crystal  symmetry  method  remark  result
monoclinic ordered NaHgTe0.5Se0.5  C2/m  r²SCAN  -  calculated lowest direct band-gap energy E_dir 1.581 eV
trigonal NiPtAs2  P-3m1  PBEsol  without LO-TO splitting  ω_max(Γ) 261 cm^-1
tetragonal SbGaO2S  P4mm  PBEsol  -  ε(0) 88
rhombohedral Mo3S5Se  R3  GFN1-xTB (tight binding)  doubtful: it relaxed to a cell whose proportions differ from the given one's by over 8%  me* 1.57 mₑ